## Bi$_2$NiGaO$_6$ (R3, no. 146), (0001) facet, terminated by Ga over 3 O, from the bulk band edges
r2SCAN results
electron affinity: 4.78 eV

## GeTe$_2$ (I-42d, no. 122), (0 0 1) facet, terminated by half a layer of Ge over 2 Te, from the bulk band edges
r²SCAN+rVV10 results
electron affinity: 4.87 eV

## hexagonal GeSb$_2$Te$_4$ (R-3m, no. 166), (0001) facet, terminated by Te over Sb, from the bulk band edges
r²SCAN+rVV10 results
electron affinity: 4.25 eV

## KAuF$_6$ (R-3m, no. 166), (11-20) facet, terminated by 2 F over KAuF$_2$, from the bulk band edges
r2SCAN results
electron affinity: 6.84 eV

## ordered Cd$_{0.5}$Zn$_{0.5}$GeP$_2$ (I-4, no. 82), (0 0 1) facet, terminated by half a layer of P over CdGe, from the bulk band edges
HSE06 results
electron affinity: 3.93 eV

## C10H8CdCl2N2 (Pban), (010) surface, ending in 2 H over 2 H and Cl, from the bulk band edges
HSE06 results
electron affinity: 3.02 eV

## Dy$_2$O$_2$(SO$_4$) (C2/c, no. 15), (2 0 -1) facet, terminated by 2 O over O, from the bulk band edges
HSE06 results
remark: 4f levels left out
electron affinity: 0.73 eV

## Sr2TaMoO6 (I4/m), (110) surface, ending in Sr2O2 over O, from the bulk band edges
r²SCAN+U results
electron affinity: 0.52 eV

## MgGa$_2$SiAs$_4$ (I-42m, no. 121), (1 0 2) facet, terminated by MgGa$_2$SiAs$_4$ over MgGa$_2$SiAs$_4$, from the bulk band edges
HSE06 results
electron affinity: 3.93 eV

## Sc$_3$SbO$_7$ (C222$_1$, no. 20), (0 0 1) facet, terminated by 2 O over ScSb, from the bulk band edges
HSE06 results
electron affinity: 2.16 eV

## La$_2$SnS$_5$ (Pbam, no. 55), (1 0 0) facet, terminated by S over S and La, from the bulk band edges
r2SCAN results
electron affinity: 5.60 eV

## Ba2SiTe2S2 (P21/m), (10-4) surface, ending in Ba0.5Te0.5 (out of Ba2SiTe2S2) over half a plane of Ba2SiTe2S2, Ba1.5SiTe1.5S2 (out of Ba2SiTe2S2) and Ba2SiTe2S2, from the bulk band edges
HSE06 results
electron affinity: 1.49 eV

## SmBO$_3$ (P-1, no. 2), (0 1 0) facet, terminated by O over O and SmB, from the bulk band edges
r2SCAN results
remark: 4f levels left out
electron affinity: 1.77 eV

## Ge$_3$F$_8$ (P2$_1$/c, no. 14), (1 0 -2) facet, terminated by GeF over F, from the bulk band edges
HSE06 results
electron affinity: 2.21 eV

## gray Se, (11-20) facet, terminated by Se over 2 Se, from the bulk band edges
HSE06 results
electron affinity: 4.03 eV
experiment: Se (P3121): electron affinity = 4.23 eV (298 K)

## LaTiSbO$_6$ (P-31c, no. 163), (10-12) facet, terminated by 2 O over 2 O and TiSb, from the bulk band edges
HSE06 results
electron affinity: 3.51 eV

## C$_4$H$_7$N$_8$NaO$_3$ (P-1, no. 2), (1 0 -1) facet, terminated by 2 N over Na, from the bulk band edges
r²SCAN+rVV10 results
electron affinity: 2.86 eV

## monoclinic C12H8AgN2O4(010) (P21/c, monoclinic), terminated by H (out of CH), with N, a half-occupied layer of C, O (out of CO), H, a half-occupied layer of C, C (out of CO), a half-occupied layer of C, C, C (out of CH) and H beneath, from the bulk band edges
HSE06 results
electron affinity: 5.31 eV

## ordered Ba$_2$Ge$_{0.5}$Si$_{0.5}$S$_4$ (Pmc2$_1$, no. 26), (1 1 0) facet, terminated by 2 S (out of Ba$_2$GeSiS$_4$) over Ba$_2$GeSiS$_2$ (out of Ba$_2$GeSiS$_4$) and 3 S, from the bulk band edges
HSE06 results
electron affinity: 3.54 eV

## BaCa$_2$Sb$_2$ (P-3m1, no. 164), (10-11) facet, terminated by Ca over Sb, from the bulk band edges
HSE06 results
electron affinity: 1.97 eV

## CuAu-ordered GaSb$_{0.5}$As$_{0.5}$, (0 0 1) facet, terminated by half a layer of Ga over As, from the bulk band edges
r²SCAN+rVV10 results
electron affinity: 4.34 eV

## Ag$_2$ZrTe$_3$ (C2/m, no. 12), (1 0 0) facet, terminated by Ag over Te, from the bulk band edges
r²SCAN+rVV10 results
electron affinity: 4.14 eV

## BaSrAs2 (P-62m), (11-20) surface, ending in Sr over 2 Sr, from the bulk band edges
r²SCAN+rVV10 results
electron affinity: 1.65 eV

## CsSbClF$_3$ (I-42m, no. 121), (1 1 2) facet, terminated by SbF$_2$ over 2 F, from the bulk band edges
r2SCAN results
electron affinity: 2.17 eV

## Cs2HgO2 (I4/mmm), (001) surface, ending in Cs over O, from the bulk band edges
HSE06 results
electron affinity: 0.08 eV

## ZnAs (Pbca, no. 61), (0 1 0) facet, terminated by Zn over As, from the bulk band edges
r2SCAN results
electron affinity: 4.10 eV

## BiMnO(AsO$_4$) (P-1, no. 2), (0 1 0) facet, terminated by half a layer of O over half a layer of Bi, half a layer of Bi, half a layer of O and O, from the bulk band edges
r²SCAN+U results
electron affinity: 1.94 eV

## ordered AlAs$_{0.5}$P$_{0.5}$ (P-4m2, no. 115), (0 0 1) facet, terminated by half a layer of Al over As, from the bulk band edges
r2SCAN results
electron affinity: 3.94 eV

## SrGeO$_3$ (P2$_1$/c, no. 14), (1 0 0) facet, terminated by O over Sr, from the bulk band edges
r2SCAN results
electron affinity: 1.13 eV

## Tl2Te3 (C2/c), (100) surface, ending in half a plane of Te over Tl, from the bulk band edges
HSE06 results
electron affinity: 3.85 eV

## Ag$_3$VSe$_3$S (R3m, no. 160), (10-11) facet, terminated by half a layer of Ag over Se, from the bulk band edges
r²SCAN+rVV10 results
electron affinity: 3.43 eV

## Y2AgAuS4 (P-6m2), (11-20) surface, ending in Y2AgAuS4 over Y2AgAuS4, from the bulk band edges
r²SCAN+rVV10 results
electron affinity: 3.40 eV